Simulation summary

[ωB97X-D3(BJ)] pre-reaction complex of the gas-phase protolysis Ti(OH)I3 + H2O → Ti(OH)2I2 + HI, spin singlet: sum of Hirshfeld atomic charges Σq over the fragment from reactant 1 = -0.17 e